Compound  Case  Functional  Remark  Pseudocubic short-axis length [angstrom]  Second-longest pseudocubic lattice parameter [angstrom]  Longest pseudocubic lattice parameter [angstrom]
HfO$_2$, o-phase, Pbca, antipolar  clamped to the polar phase's (001) plane at +1% biaxial strain, in its own lowest orientation  DFT-r2SCAN  not checked against measurements  4.970  5.080  5.299
calcium-doped Hf$_{0.5}$Zr$_{0.5}$O$_2$, antipolar orthorhombic phase (Pbca), 9.38% of cation sites doped, 4.69% of oxygen sites vacant as compensation  stress-free, one quasi-random Zr15Hf14Ca3O61 cell  DFT-PBEsol  not checked against measurements  5.063  5.121  5.191
beryllium-doped Hf$_{0.5}$Zr$_{0.5}$O$_2$, antipolar orthorhombic phase (Pbca), 9.38% of cation sites doped, 4.69% of oxygen sites vacant as compensation  stress-free, one quasi-random Zr15Hf14Be3O61 cell  r²SCAN+rVV10  not checked against measurements  5.044  5.067  5.199
P42/nmc-phase ZrO$_2$ whose cation sites are 3.12% Sr and whose O sites are 1.56% vacant, the vacancies compensating the dopant  stress-free, one quasi-random Zr31SrO63 cell  DFT-HSE06  not checked against measurements  5.096  5.096  5.204